{"formula": "CdRhF6", "sg": "R-3, rhombohedral", "xc": "SevenNet-0 (machine-learned potential)", "E_form [eV atom⁻¹]": -1.7}
{"formula": "Sr2NiAu", "sg": "P63/mmc", "xc": "GGA-PBEsol", "E_form [eV atom⁻¹]": -0.3}
{"formula": "Nb3Cr2Mo4", "sg": "P-3m1, trigonal", "xc": "r2SCAN-L", "E_form [eV atom⁻¹]": 0.1}
{"formula": "Sr2Ni3O5", "sg": "Cmmm, orthorhombic", "xc": "r²SCAN", "E_form [eV atom⁻¹]": -1.8}
{"formula": "GdOCl (gadolinium oxychloride)", "sg": "P4/nmm, tetragonal", "xc": "SevenNet-l3i5 (machine-learned potential)", "E_form [eV atom⁻¹]": -3.1, "measured": "formation enthalpy = -979 kJ/mol (298 K)"}
{"formula": "Pb5HgO6", "sg": "C2/m, monoclinic", "xc": "r²SCAN", "E_form [eV atom⁻¹]": -0.9}
{"formula": "TaAgGa2", "sg": "P4/mmm, tetragonal", "xc": "GGA-PBEsol", "E_form [eV atom⁻¹]": -0.1}
{"formula": "Ti2VIr2CoAl2", "sg": "I-4", "xc": "PET-OMat-S (machine-learned potential)", "E_form [eV atom⁻¹]": -0.7}
{"formula": "Cs2ZnClI3", "sg": "Immm, orthorhombic", "xc": "PET-OMat-S (machine-learned potential)", "E_form [eV atom⁻¹]": -1.3}
{"formula": "NiCuH6", "sg": "R-3, rhombohedral", "xc": "r²SCAN", "E_form [eV atom⁻¹]": 0.3}
{"formula": "In7GaP2As6", "sg": "Pmm2", "xc": "r2SCAN-L", "remark": "doubtful: it includes the strain energy of another functional's geometry", "E_form [eV atom⁻¹]": -0.3}
{"formula": "Cu2AgSn6", "sg": "C2/m, monoclinic", "xc": "SevenNet-l3i5 (machine-learned potential)", "E_form [eV atom⁻¹]": 0.1}